Q: What does r²SCAN give for Pt4Cu3Al2 (space group P-3m1, trigonal)?
A: The V/N is 13.6 Å^3/atom.